DFT results

With r2SCAN, we obtain for orthorhombic Sr2Cu3Si (Pmm2, #25) an ε1 at 633 nm of -6.3 and an ε″(633 nm) of 12.
With r2SCAN, we obtain for ZnGa8Al2 (P4/mmm) an ε1 at 633 nm of -58 and an ε″(633 nm) of 19.
With r2SCAN, we obtain for orthorhombic Ca3Ir8B6 (Fmmm, #69) an ε1 at 633 nm of 4.9 and an ε″(633 nm) of 20.
With r2SCAN, we obtain for La3Ni2Ir7 (R-3m) an ε1 at 633 nm of -9.7 and an ε″(633 nm) of 33.
With r²SCAN+rVV10, we obtain for monoclinic Ag6TeS2 (C2/m, #12) an ε1 at 633 nm of 8.4 and an ε″(633 nm) of 8.4.
Calculations on orthorhombic Sc2Pt3Si2 (Pbam, #55) with r2SCAN yield an ε1 at 633 nm of 17 and an ε″(633 nm) of 25.
Calculations on rhombohedral LaYPSe (R3m, #160) with r²SCAN+rVV10 yield an ε1 at 633 nm of 3.6 and an ε″(633 nm) of 1.1.
Calculations on orthorhombic MgPtSn (Pnma, #62) with r2SCAN yield an ε1 at 633 nm of -3.7 and an ε″(633 nm) of 15.
With r2SCAN, we obtain for orthorhombic Ca2Zn5Ge (Cmcm, #63) an ε1 at 633 nm of -3.1 and an ε″(633 nm) of 17.
Calculations on hexagonal Sc4CuAuC2 (P-6m2, #187) with r2SCAN yield an ε1 at 633 nm of 15 and an ε″(633 nm) of 19.
Calculations on Y5RhPd4 (P4/mmm) with r2SCAN yield an ε1 at 633 nm of -5.4 and an ε″(633 nm) of 8.7.
Calculations on orthorhombic Pd8GaSn2 (Immm, #71) with r2SCAN yield an ε1 at 633 nm of -8.1 and an ε″(633 nm) of 19.